1. orthorhombic ZnGeN2 (#33): WC (remark: doubtful: it includes the strain energy of another functional's geometry) formation energy from the elements -0.28 eV per atom